According to PBEsol ΔSCF on r2SCAN+rVV10 geometries, a Si atom (in SiH; bonded to H, and to 3 Ru of the surface) of reacted SiH4 (split into SiH2 (on Ru) and 2 × H (on Ru)) on Ru(0001), with a quarter layer of O in hcp hollows (2×2) (coverage 0.99 per nm²) (remark: its lab check passed, but had no case like this; other products may be lower) has a Si 2p3/2 core-level binding energy (CLBE, Fermi-level reference, aligned to one measured peak) of 99.58 eV.
According to LAK ΔSCF on r2SCAN geometries, an In atom (neighbours O at 2.03, 2.04, 2.10, 2.22 and 2.53 Å; nearest metal Zn at 3.04 Å; 2.27 Å from the defect) at an O vacancy (charge +2; the missing O was bonded to 2 In and 2 Zn; nearest metals Zn at 1.8 Å, In at 2.3 Å, Zn at 2.9 Å, In at 2.9 Å and Zn at 3.2 Å) in amorphous indium gallium zinc oxide with an atomic ratio of In:Ga:Zn = 2:1:2 (remark: not checked against measurements; a learned potential made the glass; without the cell's charged background, about 0.2 eV higher per unit of positive charge) has a ΔBE(In 3d) relative to the In mean in the defect-free film of 0.13 eV.
According to r2SCAN on r2SCAN+rVV10 geometries, a surface O atom (bonded to 3 Mo, and to Al of the adsorbate; 0.2 Å above the adsorbate-free surface's top heavy atom; one of 2 alike) beside reacted AlMe3 (split into C2H6Al (on O) and CH3 (on Mo)) on Mo(110), with half a layer of O in threefold hollows (2×1) (coverage 0.89 per nm²) (remark: other products may be lower) has a ground-state Bader charge of O of -1.33 e, a final-state Bader charge of O, including the core-hole charge of -0.87 e and a max–min spread in initial-state O 1s chemical shifts among like atoms of 0.11 eV.
At the HSE06 on r2SCAN+rVV10 geometries level, defect-pyrochlore SrTiO3 (stress-free, space group Fd-3m) (remark: not checked against measurements; the defect-pyrochlore cell's phonons weren't tested) shows a calculated energy band gap of 0.92 eV.
According to r²SCAN, rock salt-type GaN:Zn,Ti (16.7% Zn, 16.7% Ti, relative to all cations) (fully relaxed, single Ga32Zn8Ti8N48 SQS) (remark: not checked against measurements) has an a-axis lattice constant of 4.248 Å.
At the LDA level, ZrO2:Ce (Pca2₁, Ce on 12.5% of cation sites) (single-domain (111) epitaxial film at +2% in-plane biaxial strain, single Zr28Ce4O64 SQS, 1 ∥ long axis, 3 ∥ polarization defined relative to the fluorite phase) (remark: not checked against measurements) shows an e33 of -1.49 C m⁻², an e31 of -1.31 C m⁻², an e32 of -1.53 C m⁻², an e15 of -0.15 C m⁻² and an e24 of 0.82 C m⁻².
At the ωB97M-V without VV10//ωB97X-D3(BJ) level, gaseous Ni(PF3)2 (name: bis(trifluorophosphine)nickel) shows a dipole moment μ of 1.98 D.
At the r2SCAN+rVV10 level, a slab model of the monoclinic HfO2 (001) surface (P21/c, free-standing, 6 cation layers) (4 H2O adsorbed on each surface per 26 Å² cell) (remark: not checked against measurements) shows a surface excess stress parallel to the cell edge of length 5.09 Å (positive values indicate tension) of -0.55 N/m, a surface stress in the in-plane direction orthogonal to the 5.09 Å edge of the surface cell (positive values tensile) of 0.35 N/m and a surface shear stress magnitude along the 5.09 Å cell vector of 0.19 N/m.
At the r²SCAN level, Bi on Si's site in diamond cubic Si (Fd-3m) (charge +1) shows a d(Bi–Si) for the 4 closest Si atoms of 2.63 Å and a Bi–Si stretching force constant for the 4 nearest Si neighbors of 7.2 eV/Å².
According to r²SCAN, Ta_i in diamond-cubic Ge (Fd-3m) has a tantalum Bader net charge at a total defect charge of +1 of 0.97 e and a tantalum Bader net charge at a total defect charge of 0 of 0.93 e.
At the rev-vdW-DF2//r2SCAN+rVV10 level, the reaction YCl2* + F* + SiCl4(g) → YCl3* + SiFCl3(g) at a top Y atom (originally bonded to 3 O and 3 F) on fluorinated bixbyite Y2O3(111), F areal density 3.1 × 10¹⁴ cm⁻² (periodic surface cell, 1.94 nm² in area) (remark: not checked against measurements; a state may be metastable) shows a ΔE_uptake of the ligand of -0.34 eV.
According to r2SCAN+rVV10, the reaction Sn-O-H* + Hf(NMe2)4 → Sn-O-Hf(NMe2)3* + HNMe2 (next cycle's ligand exchange; following O-H* + SnCl4 → O-SnCl3* + HCl and then O-SnCl3* + H2O → O-SnCl2(OH)* + HCl and then O-SnCl2(OH)* + H2O → O-SnCl(OH)2* + HCl and then O-SnCl(OH)2* + H2O → O-Sn(OH)3* + HCl; the grafted Sn is bonded to one O and one OH of the surface) on low-cristobalite SiO2(101) with 4.9 single silanol groups per square nanometre (slab model with a 1.63 nm² lateral cell) (remark: this method missed its lab check on barriers; a lower path may exist; other bonds change too) has an Ea from the adsorbed state of 0.31 eV, a saddle-point energy relative to the separated reactants of -2.31 eV, a reverse barrier from the adsorbed products of 0.96 eV and an Ea,overall incl. desorption (largest energy increase from any state to a later one) of 1.62 eV.
According to scalar-relativistic MP2, an isolated pair of neutral Os and Pb atoms (lowest electronic state found, relative to the separate atoms) (remark: not checked against measurements; lacks spin-orbit coupling, which matters here) has an energy relative to the separated atoms at R = 1.2 Å of 151.4 eV, an energy relative to the separated atoms at R = 1.3 Å of 98.10 eV, an energy relative to the separated atoms at R = 1.4 Å of 63.30 eV, an energy relative to the separated atoms at R = 1.5 Å of 40.54 eV, an energy relative to the separated atoms at R = 1.6 Å of 25.62 eV and an energy relative to the separated atoms at R = 1.8 Å of 9.647 eV.
According to HSE06 on r2SCAN geometries, an O atom (neighbours Ga at 1.87 Å (which has 4 O), Ga at 1.92 Å (4 O), In at 2.11 Å (5 O); 2.56 Å from the defect) at an O vacancy (charge +2; the missing O was bonded to 2 In and 2 Ga; nearest metals Ga at 2.2 Å, In at 2.3 Å, Ga at 2.3 Å, In at 2.7 Å and Zn at 3.0 Å) in InGaZnO4 with an amorphous structure (remark: such values missed their lab check; a learned potential made the glass; includes a lasting rearrangement of the glass) has a ¹⁷O C_Q of 6.79 MHz and an EFG asymmetry parameter η of 0.33.
At the r2SCAN-D4/SMD//B3LYP-D4 level, the reaction H2O2 + [Al(OH)3(NH2)]⁻ → NH3 + [Al(OH)3(OOH)]⁻ in aqueous solution (purely implicit solvation in pure water, undissociated molecules at 1 M) (remark: checked against only a few measurements) shows a reaction free energy at 25 °C of -73.4 kJ mol⁻¹.
At the HSE06 level, H-for-Se substitution in a freestanding 1T-phase PtSe2 monolayer (remark: the spin is unsure; may be a broken-symmetry spin state; such sites, shapes and spins missed their lab check) shows a M_tot (spin only, q = -1) of 0.0 μB.
At the rev-vdW-DF2//r2SCAN+rVV10 level, the reaction N-H* + Hf(OiPr)4 → N-Hf(OiPr)3* + iPrOH (Hf(OiPr)4 = tetraisopropoxohafnium) at a full inhibitor layer of acetylacetone (enol) (bound by Hacac + NH2* → C5H7O2* + NH3; 3.4 per nm²), less one molecule per cell, on amorphous Si3N4 with 4.3×10¹⁴ cm⁻² NH2 and 4.3×10¹⁴ cm⁻² NH (1.16 nm² of surface per supercell) (remark: not checked against measurements; crowded by its periodic images; from a constrained structure, not a true saddle; its edge-sharing tetrahedra may be unusually reactive; one patch of a glass that a learned potential made; the slab has a lower form) shows an activation barrier relative to the adsorbed state of 2.99 eV.
According to r2SCAN-D4//ωB97X-D3(BJ), the gas-phase dissociative electron attachment e⁻ + AlMe3(SMe2) → AlMe2(SMe2)⁻ + CH3 (remark: not checked against measurements; a ground state's spin is unsure) has a thermodynamic energy threshold E_thr at 0 K of 3.08 eV.
According to r²SCAN, Ti-substituted HfO2 (monoclinic, P21/c) with a Ti cation fraction of 6.25% (polar-phase (111) in-plane lattice, ε∥ = +2%, this phase in its lowest-energy epitaxial orientation, single quasirandom Hf30Ti2O64 supercell) (remark: not checked against measurements) has a ⟨ε^S⟩, static relative permittivity of 20.2, a clamped out-of-plane static dielectric constant, long axis tilted ~55° and 2-fold axis ~55° from the film normal, the normal lying within the obtuse angle of 21.3, a direction-averaged optical permittivity of 4.82, a lowest principal static dielectric constant at constant strain of 15.9, a second-largest principal static permittivity at constant strain of 21.8 and a greatest principal value of the static relative permittivity tensor at zero strain change of 22.7.
According to HISS, Ga-site Sn with added H close to the a-HfO2/a-InGa3Zn2O8 interface (a-InGa3Zn2O8 side of interface 1, d = 6.3 Å) (remark: one site in one model; not checked against measurements) has a binding energy with respect to atomic H (positive = exothermic binding) at EF = EV of amorphous InGa3Zn2O8 of 6.05 eV, an energy gain on capture of a free H atom (positive if bound), Fermi level at the centre of the a-InGa3Zn2O8 gap of 4.15 eV and an energy released on binding a free H atom, with the Fermi level at the conduction-band minimum of amorphous InGa3Zn2O8 of 2.24 eV.
At the ωB97M-V//ωB97X-D3(BJ) level, gaseous P(OMe) (name: methoxophosphorus) shows a phosphorus 3p content of the orbital vacated by vertical electron removal of 79 %, an oxygen 2p content of the orbital vacated by vertical electron removal of 18 % and a root-mean-square orbital radius r_rms of the electron removed by vertical ionization of 1.5 Å.
According to scalar-relativistic r2SCAN, an isolated pair of neutral Ar and Ba atoms (lowest electronic state found) has an E(next) − E(lowest) for the electron configurations found at R = 2 Å of 0.62 eV, an E(next) − E(lowest) for the electron configurations found at R = 2.2 Å of 0.57 eV, an E(next) − E(lowest) for the electron configurations found at R = 2.4 Å of 0.51 eV, an E(next) − E(lowest) for the electron configurations found at R = 2.6 Å of 0.47 eV, an E(next) − E(lowest) for the electron configurations found at R = 2.8 Å of 0.44 eV and an E(next) − E(lowest) for the electron configurations found at R = 3 Å of 0.43 eV.
At the rev-vdW-DF2 level, Ti(N(CH3)2)Cl adsorbed on Al-terminated γ-TiAl(110) shows a net Bader charge of the adsorbate of -0.48 e, a work function change upon adsorption at one adsorbate per 1.37 nm² of -0.33 eV and a maximum harmonic vibrational wavenumber of the adsorbate of 2992 cm⁻¹.
At the ωB97M-V without VV10//ωB97X-D3(BJ) level, gaseous TiFCl (name: chlorofluorotitanium) shows a dipole moment μ of 2.24 D.